DFT results

intermetallic BaCuZnSn [R3m, rhombohedral] / r2SCAN meta-GGA / theoretical density 6.131 g/cm^3 / average distance from each atom to its closest neighbor 2.818 Å / lattice constant a 4.508 Å / c-axis lattice parameter 17.77 Å / average Sn-site bond length (6 nearest neighbors) 2.708 Å
SiGe2P3 [P-1] / SCAN+rVV10 / E_form -0.05 eV/atom
SiH3Br [Cmc21, orthorhombic] / r²SCAN+D3(BJ) / lowest optical-branch frequency at the BZ center (negative for an imaginary mode) 41.05 1/cm
SbRh3 [Pm-3m, cubic] / vdW-DF3-opt2 / mean atomic volume 15.2 Å³/atom
Al2PSb [P-4m2, tetragonal], +2% biaxial strain in the (110) plane, other dimensions held / DFT (PBEsol) / calculated electronic band gap 0.51 eV
SrLuPt2Ga2 [P-3m1] / MACE-MPA-0 (machine-learned potential) / elastic stiffness c44 28.36 GPa / Poisson's ratio (Voigt–Reuss–Hill average) 0.314 / longitudinal sound speed in the polycrystalline material 3.425 km/s / transverse acoustic velocity v_T in polycrystalline form 1.786 km/s / θ_D^el 212.6 K
Zr6CSb [R-3, rhombohedral] / TM / mean atomic volume 20.6 Å³/atom
SnGeO3 [R3m] / HSE06 hybrid DFT / average DOS within approximately ±0.4 eV of the Fermi level 0.155 states/eV per atom
Sr4SnPbO8 [C2/m] / SevenNet-0 (machine-learned potential) / lowest optical-branch frequency at the BZ center (negative for an imaginary mode) -70.42 1/cm
CsNaZn2Sb2 [P-3m1] / HSE06 hybrid DFT / θ_D^el 208.4 K
intermetallic Sr2Zn [I4/mmm, tetragonal] / r2SCAN meta-GGA / ab-plane electron-phonon resistivity at 300 K 23.27 μΩ cm / c-axis electron-phonon resistivity at 300 K 19.99 μΩ cm / λ 0.275 / electron mean free path at 300 K 10.01 nm
FePdPt2 [P4/mmm], +1.5% uniaxial strain along [110], other dimensions held / DFT (PBEsol) (remark: without LO-TO splitting) / highest phonon wavenumber at q = 0 (without LO–TO splitting) 214 1/cm
SnGe2O6 [P-31m, trigonal] / DFT (PBEsol) (remark: doubtful: two programs disagree under PBEsol) / birefringence (n_e − n_o) -0.045
SnSi5C6 [P3m1, trigonal] / GLLB-SC / conduction-band effective mass 0.50 mₑ
BaB2PbO6 [R-3, rhombohedral], +1% biaxial strain in the (10-10) plane / MACE-MPA-0 (machine-learned potential) / mean atomic volume 14.4 Å³/atom
YScGe2O7 [C2, monoclinic], -1.6% biaxial strain in the (001) plane / r²SCAN+D3(BJ)-ATM / calculated minimum direct energy gap 4.916 eV
Ta2MoSi [Ama2] / DFT (PBEsol) / E_form -0.39 eV/atom
InGeCrF6 [P3, trigonal] / rVV10 / mean atomic volume 16.4 Å³/atom
CaAg2SiS3Se [P1, triclinic] / rev-vdW-DF2 / hole effective mass (harmonic mean over directions) 0.381 mₑ
Ti2Pt2GeSi [R3m, rhombohedral] / r2SCAN meta-GGA / lowest optical-branch frequency at the BZ center (negative for an imaginary mode) 60.48 1/cm
SiGe [P3m1, trigonal] / r2SCAN meta-GGA / lowest optical-branch frequency at the BZ center (negative for an imaginary mode) 71.24 1/cm
BeZnTe2 (beryllium zinc telluride) [P3m1, trigonal] / optPBE-vdW / θ_D^el 256.3 K
Be4Te3O [P-43m, cubic] / DFT (PBEsol) (remark: without LO-TO splitting) / highest phonon wavenumber at q = 0 (without LO–TO splitting) 562 1/cm
Mg3Zn2O5 (magnesium zinc oxide) [C2/m, monoclinic], +1.5% biaxial strain in the (010) plane / HSE06 hybrid DFT / calculated minimum direct energy gap 4.556 eV / total energy per atom referenced to zero strain 4.868 meV atom⁻¹ / mean in-plane stress (negative in compression) 5.386 GPa